Computed values

r²SCAN predicts that Cd3SeTe2 [P63mc] has a formation energy of -0.61 eV/atom.
r²SCAN predicts that CaInGeH [P3m1, #156] has an average volume per atom of 20.3 Å³ per atom.
r²SCAN predicts that Mg3CdO4 [P4/mmm] has a theoretical density of 4.919 g/cm3, an avg. NN distance r$_{NN}$ of 2.087 Å, a lattice constant a of 3.104 Å, a unit-cell edge length c of 8.734 Å and an avg. NN distance at the Cd site (6 neighbors) of 2.242 Å.
GGA-PBEsol gives SrNi$_{3}$ [R$\bar{3}$m, #166] a softest optical mode frequency at q = 0 (negative if unstable) of 67.23 cm⁻¹.
GGA-PBEsol predicts that Fe$_{2}$Pd$_{4}$CuPt [Cmmm, #65] has an energy of mixing ΔE$_{mix}$ (reference states: FePd$_{2}$Cu and FePd$_{2}$Pt, both in space group I4/mmm) of 4.306 meV/atom, a Voigt-Reuss-Hill Poisson ratio ν$_{VRH}$ of 0.333, a polycrystalline longitudinal elastic wave velocity v$_{l}$ of 5.032 km/s, a S-wave velocity of the polycrystalline material of 2.515 km/s and a Debye temperature from elastic constants of 351.4 K.
GGA-PBEsol gives CdB$_{2}$PbO$_{6}$ [R$\bar{3}$, #148] (+1.2% biaxial strain in the (10-10) plane) a total energy per atom referenced to zero strain of 1.849 meV/atom and an average of the two in-plane principal stresses (tension taken as positive) of 2.165 GPa.
PET-OMAD-S (machine-learned potential) predicts that ordered Ga$_{0.2}$Al$_{0.8}$Sb [I$\bar{4}$m2, #119] has a formation energy of -0.12 eV/atom.
r²SCAN gives ordered Sn$_{0.5}$Ge$_{0.5}$As [I$\bar{4}$2d, #122] (remark: doubtful: it relaxed to a cell whose proportions differ from the given one's by over 8%; without LO-TO splitting) a maximum zone-center phonon frequency (no LO-TO splitting) of 251 cm⁻¹.
r2SCAN+rVV10 predicts that Ir2Ag5 [C2/m] has an average volume per atom of 16.2 Å³ per atom.
PET-MAD-S 1.6 (machine-learned potential) gives MgYZnGa [F-43m] (remark: without LO-TO splitting) a maximum zone-center phonon frequency (no LO-TO splitting) of 212 cm⁻¹.
r²SCAN predicts that SrZnAg [P-6m2] (on the lattice of SrAuAg) (remark: doubtful) has a mean Fermi speed of 5.810 10⁵ m/s and a ρλ along the c-axis of 21.88 10⁻¹⁶ Ω m².
DFT-LDA gives Ti$_{3}$RhCo$_{2}$ [P4/mmm, #123] a computed electronic band gap of 0.00 eV.
HSE06+D3(BJ) gives AgAuBr$_{2}$Cl$_{2}$ [P$\bar{1}$, #2] (-4.5% biaxial strain in the (001) plane, other dimensions held) a computed minimum direct band gap of 1.222 eV.
HISS predicts that Ge$_{3}$TaC [Pm$\bar{3}$m, #221] has an average volume per atom of 14.8 Å³ per atom.
rev-vdW-DF2 gives MgCd5Pt4Au2 [I4/mmm] a DOS within ~0.4 eV of E$_{F}$ of 0.279 states/eV per atom.
SevenNet-l3i5 (machine-learned potential) predicts that CuInGeS$_{4}$ [I$\bar{4}$, #82] (+3% biaxial strain in the (100) plane, other dimensions held) has a total energy per atom referenced to zero strain of 10.56 meV/atom and an average of the two in-plane principal stresses (tension taken as positive) of 2.316 GPa.